DD-PBE0 gives interstitial H in amorphous InGaZnO4 (cooled at 270 K/ps) (168-atom sample no. 7, Fermi level at the conduction band minimum, against ½H2) (remark: a learned potential made the glass; not checked against measurements) a minimum formation energy among the sites for charge +1 of -0.70 eV and a minimum formation energy across sites in the -1 charge state, excluding non-hydride configurations at -1 of 0.25 eV. DD-PBE0 predicts that interstitial hydrogen in amorphous indium gallium zinc oxide (In:Ga:Zn = 1:2:1) (171-atom sample no. 5, Fermi level at the conduction band minimum, against ½H2) (remark: a learned potential made the glass; not checked against measurements) has a minimum formation energy among the sites for charge +1 of -0.20 eV and a minimum formation energy across sites in the -1 charge state, excluding non-hydride configurations at -1 of -0.37 eV. DD-PBE0 predicts that interstitial hydrogen in amorphous indium gallium zinc oxide (In:Ga:Zn = 3:1:2) (mean over samples, Fermi level at the conduction band minimum, against ½H2) (remark: a learned potential made the glass; not checked against measurements) has a minimum formation energy among the sites for charge +1 of -0.96 eV and a minimum formation energy across sites in the -1 charge state, excluding non-hydride configurations at -1 of 0.44 eV. HISS gives interstitial hydrogen in amorphous indium gallium zinc oxide (In:Ga:Zn = 1:1:2) (162-atom sample no. 1, Fermi level at the conduction band minimum, against ½H2) (remark: a learned potential made the glass; not checked against measurements) a minimum formation energy among the sites for charge +1 of -0.37 eV and a minimum formation energy across sites in the -1 charge state, excluding non-hydride configurations at -1 of 0.27 eV. HSE06 (relaxed in HSE06) predicts that interstitial H in amorphous In-Zn oxide (In:Zn = 5:1) (174-atom sample no. 1, Fermi level at the conduction band minimum, against ½H2) (remark: a learned potential made the glass; not checked against measurements) has a minimum formation energy among the sites for charge +1 of -1.45 eV and a minimum formation energy across sites in the -1 charge state, excluding non-hydride configurations at -1 of 0.86 eV. HISS predicts that oxygen vacancy (V_O) in amorphous indium gallium zinc oxide with In:Ga:Zn = 4:1:1 (174-atom sample no. 2, Fermi level at the conduction band minimum, against ½O2) (remark: a learned potential made the glass; not checked against measurements) has a minimum formation energy among the sites for charge 0 of 2.79 eV. HISS gives interstitial H in amorphous In-Ga oxide (In:Ga = 1:5) (180-atom sample no. 2, Fermi level at the conduction band minimum, against ½H2) (remark: a learned potential made the glass; not checked against measurements; includes a lasting rearrangement of the glass) a ΔEf of OH adjacent to two trapped electrons at its lowest-energy site (q = -1) of -0.45 eV. DD-PBE0 gives oxygen vacancy point defect in non-crystalline In2O3 (180-atom sample no. 5, Fermi level at the conduction band minimum, against ½O2) (remark: a learned potential made the glass; not checked against measurements) a minimum formation energy among the sites for charge +2 of 1.32 eV and a minimum formation energy among the sites for charge 0 of 2.26 eV. DD-PBE0 predicts that interstitial H in amorphous In-Ga oxide (In:Ga = 2:1) (180-atom sample no. 3, Fermi level at the conduction band minimum, against ½H2) (remark: a learned potential made the glass; not checked against measurements; includes a lasting rearrangement of the glass) has a ΔEf of OH adjacent to two trapped electrons at its lowest-energy site (q = -1) of -0.07 eV. HSE06 (relaxed in HSE06) predicts that an O vacancy in amorphous In-Ga-Zn oxide (In:Ga:Zn = 4:2:3) (168-atom sample no. 1, Fermi level at the conduction band minimum, against ½O2) (remark: a learned potential made the glass; not checked against measurements; corrected for the glass's own relaxation) has a minimum formation energy among the sites for charge +2 of 1.97 eV. HISS gives interstitial hydrogen in amorphous indium gallium zinc oxide (In:Ga:Zn = 5:1:6) (162-atom sample no. 6, Fermi level at the conduction band minimum, against ½H2) (remark: a learned potential made the glass; not checked against measurements; includes a lasting rearrangement of the glass) a ΔEf of OH adjacent to two trapped electrons at its lowest-energy site (q = -1) of 0.20 eV. DD-PBE0 predicts that V_O in a-In-Zn-O (In:Zn = 1:1) (162-atom sample no. 2, Fermi level at the conduction band minimum, against ½O2) (remark: a learned potential made the glass; not checked against measurements) has a minimum formation energy among the sites for charge +2 of 2.12 eV and a minimum formation energy among the sites for charge 0 of 2.01 eV. DFT-HSE06 predicts that H interstitial in amorphous Ga-Zn-O (Ga:Zn = 1:2) (156-atom sample no. 3, Fermi level at the conduction band minimum, against ½H2) (remark: a learned potential made the glass; not checked against measurements; includes a lasting rearrangement of the glass) has a ΔEf of OH adjacent to two trapped electrons at its lowest-energy site (q = -1) of 0.24 eV. HISS gives oxygen vacancy (V_O) in amorphous indium gallium zinc oxide with In:Ga:Zn = 2:1:1 (mean over samples, Fermi level at the conduction band minimum, against ½O2) (remark: a learned potential made the glass; not checked against measurements) a minimum formation energy among the sites for charge +2 of 2.68 eV and a minimum formation energy among the sites for charge 0 of 2.70 eV. HSE06 (relaxed in HSE06) gives interstitial hydrogen in amorphous indium gallium zinc oxide (In:Ga:Zn = 1:3:6) (mean over samples, Fermi level at the conduction band minimum, against ½H2) (remark: a learned potential made the glass; not checked against measurements) a minimum formation energy among the sites for charge +1 of -0.73 eV and a minimum formation energy across sites in the -1 charge state, excluding non-hydride configurations at -1 of 0.22 eV. DFT-r2SCAN predicts that V_O in a-Ga-Zn-O (Ga:Zn = 1:5) (150-atom sample no. 6, Fermi level at the conduction band minimum, against ½O2) (remark: a learned potential made the glass; not checked against measurements) has a minimum formation energy among the sites for charge 0 of 2.86 eV. DD-PBE0 gives H interstitial in amorphous In-Ga-O (In:Ga = 1:1) (180-atom sample no. 1, Fermi level at the conduction band minimum, against ½H2) (remark: a learned potential made the glass; not checked against measurements) a minimum formation energy among the sites for charge +1 of -0.75 eV and a minimum formation energy across sites in the -1 charge state, excluding non-hydride configurations at -1 of 0.42 eV. DFT-r2SCAN predicts that oxygen vacancy (V_O) in amorphous indium gallium zinc oxide with In:Ga:Zn = 1:1:4 (156-atom sample no. 2, Fermi level at the conduction band minimum, against ½O2) (remark: a learned potential made the glass; not checked against measurements; corrected for the glass's own relaxation) has a minimum formation energy among the sites for charge +2 of 1.86 eV. HISS gives interstitial hydrogen in amorphous indium gallium zinc oxide (In:Ga:Zn = 3:1:1) (168-atom sample no. 5, Fermi level at the conduction band minimum, against ½H2) (remark: a learned potential made the glass; not checked against measurements) a minimum formation energy among the sites for charge +1 of -0.83 eV and a minimum formation energy across sites in the -1 charge state, excluding non-hydride configurations at -1 of 0.46 eV. HSE06 (relaxed in HSE06) predicts that interstitial H in amorphous Ga-Zn oxide (Ga:Zn = 2:1) (168-atom sample no. 8, Fermi level at the conduction band minimum, against ½H2) (remark: a learned potential made the glass; not checked against measurements; includes a lasting rearrangement of the glass) has a ΔEf of OH adjacent to two trapped electrons at its lowest-energy site (q = -1) of -0.17 eV. HISS gives oxygen vacancy (V_O) in amorphous indium gallium zinc oxide with In:Ga:Zn = 2:3:1 (174-atom sample no. 8, Fermi level at the conduction band minimum, against ½O2) (remark: a learned potential made the glass; not checked against measurements; corrected for the glass's own relaxation) a minimum formation energy among the sites for charge +2 of 3.09 eV. HSE06 (relaxed in HSE06) predicts that H interstitial in amorphous In-Zn-O (In:Zn = 2:1) (168-atom sample no. 5, Fermi level at the conduction band minimum, against ½H2) (remark: a learned potential made the glass; not checked against measurements; includes a lasting rearrangement of the glass) has a ΔEf of OH adjacent to two trapped electrons at its lowest-energy site (q = -1) of 0.23 eV. DFT-r2SCAN gives interstitial H in amorphous In-Ga oxide (In:Ga = 3:1) (180-atom sample no. 7, Fermi level at the conduction band minimum, against ½H2) (remark: a learned potential made the glass; not checked against measurements) a minimum formation energy among the sites for charge +1 of -1.39 eV and a minimum formation energy across sites in the -1 charge state, excluding non-hydride configurations at -1 of 1.17 eV. DD-PBE0 predicts that oxygen vacancy (V_O) in amorphous indium gallium zinc oxide with In:Ga:Zn = 1:3:2 (168-atom sample no. 2, Fermi level at the conduction band minimum, against ½O2) (remark: a learned potential made the glass; not checked against measurements; corrected for the glass's own relaxation) has a minimum formation energy among the sites for charge +2 of 3.55 eV. DD-PBE0 gives H interstitial in amorphous In-Zn-O (In:Zn = 1:2) (156-atom sample no. 1, Fermi level at the conduction band minimum, against ½H2) (remark: a learned potential made the glass; not checked against measurements) a minimum formation energy among the sites for charge +1 of -0.82 eV and a minimum formation energy across sites in the -1 charge state, excluding non-hydride configurations at -1 of 0.66 eV. HISS gives interstitial H in amorphous In-Zn oxide (In:Zn = 1:3) (153-atom sample no. 2, Fermi level at the conduction band minimum, against ½H2) (remark: a learned potential made the glass; not checked against measurements) a minimum formation energy among the sites for charge +1 of -1.12 eV and a minimum formation energy across sites in the -1 charge state, excluding non-hydride configurations at -1 of 0.55 eV. DFT-HSE06 predicts that a-Ga2O3:H_i (180-atom sample no. 6, Fermi level at the conduction band minimum, against ½H2) (remark: a learned potential made the glass; not checked against measurements; includes a lasting rearrangement of the glass) has a ΔEf of OH adjacent to two trapped electrons at its lowest-energy site (q = -1) of -0.15 eV. DFT-r2SCAN gives interstitial hydrogen in amorphous indium gallium zinc oxide (In:Ga:Zn = 10:1:1) (mean over samples, Fermi level at the conduction band minimum, against ½H2) (remark: a learned potential made the glass; not checked against measurements) a minimum formation energy among the sites for charge +1 of -1.75 eV and a minimum formation energy across sites in the -1 charge state, excluding non-hydride configurations at -1 of 0.96 eV. HISS predicts that interstitial hydrogen in amorphous indium gallium zinc oxide (In:Ga:Zn = 5:1:3) (168-atom sample no. 2, Fermi level at the conduction band minimum, against ½H2) (remark: a learned potential made the glass; not checked against measurements) has a minimum formation energy among the sites for charge +1 of -1.27 eV and a minimum formation energy across sites in the -1 charge state, excluding non-hydride configurations at -1 of -0.07 eV. DFT-r2SCAN predicts that an O vacancy in amorphous In-Ga-Zn oxide (In:Ga:Zn = 3:2:1) (174-atom sample no. 6, Fermi level at the conduction band minimum, against ½O2) (remark: a learned potential made the glass; not checked against measurements) has a minimum formation energy among the sites for charge +2 of 1.73 eV and a minimum formation energy among the sites for charge 0 of 2.74 eV. DFT-r2SCAN predicts that interstitial hydrogen in amorphous indium gallium zinc oxide (In:Ga:Zn = 2:1:3) (162-atom sample no. 1, Fermi level at the conduction band minimum, against ½H2) (remark: a learned potential made the glass; not checked against measurements) has a minimum formation energy among the sites for charge +1 of -1.55 eV and a minimum formation energy across sites in the -1 charge state, excluding non-hydride configurations at -1 of 0.93 eV. HISS predicts that interstitial hydrogen in amorphous indium gallium zinc oxide (In:Ga:Zn = 2:2:1) (168-atom sample no. 4, Fermi level at the conduction band minimum, against ½H2) (remark: a learned potential made the glass; not checked against measurements) has a minimum formation energy among the sites for charge +1 of -0.30 eV and a minimum formation energy across sites in the -1 charge state, excluding non-hydride configurations at -1 of 0.13 eV.